Computed values

tetragonal AlSc₂Y (space group #123) by r2SCAN+SOC -> density of states within about 0.4 eV of the Fermi level 1.190 states/eV per atom
TlCrVI6 (space group P312), (11-20) surface, 3.5 Å film by HISS (remark: doubtful: it includes the strain energy of another functional's geometry) -> surface energy 0.1 J/m²
monoclinic Al₃GaInSb₅ (space group #8) by r2SCAN+D4 -> hole mass (harmonic mean over directions) 0.163 m_e, median energy of the optical transitions 3.686 eV
monoclinic SSe₃SnZn₂ (space group #8) by r²SCAN -> onset of strong absorption (10 per μm) 2.424 eV, reflectance at 589 nm 24.83 %, refractive index at 589 nm 2.952, extinction coefficient at 589 nm 0.299, refractive index at 193 nm 2.298, extinction coefficient at 193 nm 1.838